With GGA-PBEsol, we obtain for tetragonal Al5NiCoRu3 (P4mm, #99) (at 12 GPa) a calculated band gap of 0.00 eV.